First-principles data

Q: What does BEEF-vdW give for Heusler Cu$_2$HfAl [Fm$\bar{3}$m]?
A: The ΔH$_f$ is -0.32 eV per atom.